Calculated properties

DFT (r2SCAN) predicts that SrCaAuAg (F-43m) has a lowest optical phonon at the zone centre (negative if imaginary) of 48.87 cm⁻¹.

vdW-DF-cx gives Ga substituting for V in Ni3V2O8 (Cmce) (1 in 4) a net spin moment of the cell of 10 μB and a largest spin moment on one atom of 1.456 μB.

hybrid DFT (HSE06) predicts that BaMg2AuAg (I4mm, #107) has a density of states within about 0.2 eV of the Fermi level of 0.438 states/eV per atom.

mBEEF predicts that a (10-10) slab of ZrTiGe (P-62m, #189) (18.3 Å film) has a density of states within about 0.2 eV of the Fermi level of 0.802 states/eV per atom.